Calculated properties

Compound & Space group & Theory & Result \\
\hline
rhombohedral InGa$_{3}$Al$_{3}$Sb$_{7}$ & R3m, rhombohedral & DFT (PBEsol) & second-order elastic constant C$_{44}$ 24.83 GPa; isotropic Poisson ratio (VRH) 0.270; Vickers hardness predicted by an empirical model 4.157 GPa; longitudinal sound velocity v$_{l}$ (polycrystalline) 4.169 km/s; isotropic aggregate V$_{S}$ 2.341 km/s; Debye temperature from elastic constants 250.5 K \\
tetragonal CsCuC$_{2}$ & P4/mmm, tetragonal & SevenNet-l3i5 (machine-learned potential) & second-order elastic constant C$_{44}$ 4.48 GPa; isotropic Poisson ratio (VRH) 0.272 \\